Simulation summary

Task: estimate the HSE06 result for Hf on Ge's site next to N on O's site in α-quartz GeO2 [P3121] (charge +1, spin 1, about C1 symmetry, nucleus: O with 2 Ge at 1.74 Å, 3.04 Å from the atom with the most spin).
Answer: isotropic hyperfine interaction with the oxygen-17 nucleus -3.95 MHz, ¹⁷O dipolar hyperfine coupling T (A∥ = a_iso + 2T) -1.13 MHz, eQV_zz/h at the ¹⁷O nucleus -7.41 MHz, ηQ 0.68, Voronoi atomic spin population ρ 0.012 electrons and local s-channel spin population (PAW-sphere projection) 0.001 electrons

Q: What does DD-PBE0 on HSE06 geometries give for Al on Zr's site next to La on Zr's site in HfZrO4 [Pc] (polar orthorhombic phase, Hf and Zr in alternate (001) planes, charge -1, spin 1/2, about C1 symmetry, nucleus: O with 2 Zr at 2.06 to 2.15 Å and 1 Hf at 2.13 Å, 2.65 Å from the atom with the most spin) (remark: this charge is never the stable one)?
A: The isotropic hyperfine interaction with the oxygen-17 nucleus is -5.43 MHz, the ¹⁷O dipolar hyperfine coupling T (A∥ = a_iso + 2T) is -5.66 MHz, the eQV_zz/h at the ¹⁷O nucleus is 1.62 MHz and the Voronoi atomic spin population ρ is 0.032 electrons.

Task: estimate the DD-PBE0 on HSE06 geometries result for a Hg_Zr center in monoclinic ZrO2 (charge -1, spin 1/2, about C1 symmetry, nucleus: O with 2 Zr at 2.08 to 2.11 Å and 1 Hg at 2.20 Å, with the most spin) (remark: this charge is never the stable one).
Answer: isotropic hyperfine interaction with the oxygen-17 nucleus -46.7 MHz, ¹⁷O dipolar hyperfine coupling T (A∥ = a_iso + 2T) -59.3 MHz, eQV_zz/h at the ¹⁷O nucleus -7.94 MHz and Voronoi atomic spin population ρ 0.365 electrons

Task: estimate the DD-PBE0 on HSE06 geometries result for the Ga_Al–V_Al pair in theta-Al2O3 (charge -2, spin 1/2, on the Al site with 4 O at a mean 1.77 Å and the Al site with 4 O at a mean 1.77 Å, about C1 symmetry, nucleus: O with 4 Al at 1.80 to 2.07 Å, 2.62 Å from the atom with the most spin).
Answer: isotropic hyperfine interaction with the oxygen-17 nucleus -7.20 MHz, ¹⁷O dipolar hyperfine coupling T (A∥ = a_iso + 2T) -5.16 MHz, eQV_zz/h at the ¹⁷O nucleus -0.96 MHz and Voronoi atomic spin population ρ 0.026 electrons

Task: estimate the DD-PBE0 on HSE06 geometries result for S on O's site next to a vacancy of O in monoclinic HfO2 [P21/c] (charge -1, spin 1/2, on the O site with 3 Hf at a mean 2.08 Å and the O site with 3 Hf at a mean 2.08 Å, about C1 symmetry, nucleus: O with 4 Hf at 2.14 to 2.26 Å, 2.14 Å from the atom with the most spin) (remark: this charge is never the stable one).
Answer: isotropic hyperfine interaction with the oxygen-17 nucleus -2.32 MHz, ¹⁷O dipolar hyperfine coupling T (A∥ = a_iso + 2T) -6.21 MHz and Voronoi atomic spin population ρ 0.074 electrons

Task: estimate the HSE06 result for a Pd_Mg center in MgO (charge +1, spin 1/2, about D4h symmetry, nucleus: O with 5 Mg at 2.05 to 2.11 Å and 1 Pd at 2.21 Å, 2.21 Å from the atom with the most spin, mean of 2 alike).
Answer: isotropic hyperfine interaction with the oxygen-17 nucleus -73.6 MHz, ¹⁷O dipolar hyperfine coupling T (A∥ = a_iso + 2T) -25.4 MHz, eQV_zz/h at the ¹⁷O nucleus -2.82 MHz, ηQ 0.00, Voronoi atomic spin population ρ 0.148 electrons and local s-channel spin population (PAW-sphere projection) 0.010 electrons

Task: estimate the HSE06 result for the La_Hf–La_Hf pair in hafnon (HfSiO4) (charge 0, spin 1, about C1 symmetry, nucleus: O with 1 Si at 1.65 Å and 2 Hf at 2.17 to 2.29 Å, 2.26 Å from the atom with the most spin) (remark: the defect's images may have set the spin's place).
Answer: isotropic hyperfine interaction with the oxygen-17 nucleus -25.7 MHz, ¹⁷O dipolar hyperfine coupling T (A∥ = a_iso + 2T) -26.9 MHz, eQV_zz/h at the ¹⁷O nucleus 3.96 MHz, ηQ 0.83, Voronoi atomic spin population ρ 0.321 electrons and local s-channel spin population (PAW-sphere projection) 0.009 electrons

Q: What does r²SCAN on HSE06 geometries give for the Ca_Ga–Hf_Ga pair in beta-Ga2O3 [C2/m] (charge +1, spin 1/2, on the Ga site with 6 O at a mean 2.00 Å and the Ga site with 6 O at a mean 2.00 Å, about C1 symmetry, nucleus: O with 3 Ga at 1.84 to 1.97 Å, 2.77 Å from the atom with the most spin) (remark: in a test radical the isotropic part was over 25% off the all-electron value)?
A: The isotropic hyperfine interaction with the oxygen-17 nucleus is -20.4 MHz and the ¹⁷O dipolar hyperfine coupling T (A∥ = a_iso + 2T) is -17.7 MHz.